Calculated properties

crystal & space group & system & functional & result \\
\hline
ordered Cu$_2$Sb$_{0.5}$As$_{0.5}$ & P4mm, tetragonal & - & PBEsol & lattice parameter a 3.867 Å; unit-cell parameter c 5.947 Å; mass density 8.420 g/cm3; nearest-neighbor distance averaged over all atoms 2.506 Å \\
HfZrCN & R3m, rhombohedral & - & PBEsol & lattice parameter a 3.246 Å; unit-cell parameter c 31.73 Å; mass density 10.18 g/cm3; nearest-neighbor distance averaged over all atoms 2.261 Å \\
Sn5CdO6 & Pmm2 & +1% biaxial strain in the (001) plane & PBE+D3(BJ) & lattice parameter a 3.894 Å; b-axis length 11.52 Å; unit-cell parameter c 4.651 Å; mass density 6.385 g/cm3; nearest-neighbor distance averaged over all atoms 2.206 Å; shortest Cd–neighbor distance in the first coordination shell 2.238 Å \\
Ta$_2$W$_3$MoN$_6$ & P3m1, trigonal & (11$\bar{2}$0)-plane biaxial strain: +2% & PBE & lattice parameter a 3.042 Å; unit-cell parameter c 19.20 Å; mass density 12.09 g/cm3; nearest-neighbor distance averaged over all atoms 2.012 Å; shortest W–neighbor distance in the first coordination shell 1.986 Å; largest W–ligand distance in the first coordination shell 2.125 Å \\